Computed values

DFT-r2SCAN gives Zn2RuCa2 (space group Immm) a plasma frequency ω_p of 4.34 eV, a root-mean-square Fermi velocity of 5.40 ×10⁵ m/s, a resistivity–mean free path product (ρλ) of 14.8 ×10⁻¹⁶ Ω m², a minimum plasma energy ħω_p of 2.66 eV, a largest intraband plasma frequency of 6.01 eV and a ρλ product along the best axis of 8.19 ×10⁻¹⁶ Ω m².
DFT-r2SCAN gives InZn2Pt2PdZr3 (space group Amm2) a Bader volume averaged over Zr sites of 14.1 Å³, a Bader volume averaged over Pd sites of 20.5 Å³, a Bader volume averaged over Pt sites of 25.1 Å³, a Bader volume averaged over Zn sites of 15.0 Å³ and a Bader volume averaged over In sites of 19.7 Å³.
r²SCAN+rVV10 gives Bi3Sr4Ba2O2 (space group I4/mmm) a C_abs/V of a small sphere in water (400–700 nm) of 6.1 μm²/μm³ and a C_abs/V of a small sphere in water (700–1350 nm) of 9.8 μm²/μm³.
r²SCAN+SOC predicts that Pb2K6O5 (space group P-1) has a r2SCAN gap with SOC of 2.53 eV.
DFT-r2SCAN gives YSc4As5 (space group Immm) a DOS at the Fermi level of 0.10 per eV per atom.
DFT-r2SCAN gives Mo3V2Ta (space group P4/mmm) a R(450 nm) of 56 %, a R(550 nm) of 58 %, a R(633 nm) of 57 % and a R(650 nm) of 57 %.
r²SCAN+rVV10 gives Hg2TeO3 (space group Pma2) an electron effective mass along b of 0.55 m_e, an electron effective mass along [001] of 0.55 m_e and an electron effective mass along the a axis of 0.92 m_e.
DFT-r2SCAN gives Pt3Pd2W (space group Cmmm) a R(450 nm) of 66 %, a R(550 nm) of 68 %, a R(633 nm) of 65 % and a R(650 nm) of 64 %.